Computed values

We ran DFT (r2SCAN) on BiB3O6 (P-1) and found that its mass density is 4.67 g/cm³, its decomposition energy (negative if stable) is 49 meV/atom and its cohesive energy Ec is 6.05 eV per atom. When BiB3O6 (C2) is measured, the density is 4.8969 g/cm³ (single crystal).